Computed values

r²SCAN+rVV10 run on clean Mo(110), Cl atom (bonded to 3 Mo of the surface) of reacted HCl (split into Cl (on Mo) and H (on Mo)), coverage = 0.89/nm2 (remark: other products may be lower) finished: shortest bond length Cl-Mo (to the surface) = 2.50 Å, longest bond length Cl-Mo (to the surface) = 2.57 Å, height above the adsorbate-free surface's top heavy atom = 1.9 Å